Simulation summary

We ran DD-RSH-CAM on a Ruᵢ center in cubic InAl₃As₄ (P4̄3m) (chemically ordered alloy) and found that its closest ruthenium–aluminum distance, charge state +2 is 2.59 Å, its closest ruthenium–aluminum distance, charge state +1 is 2.55 Å and its closest ruthenium–aluminum distance, charge state 0 is 2.51 Å.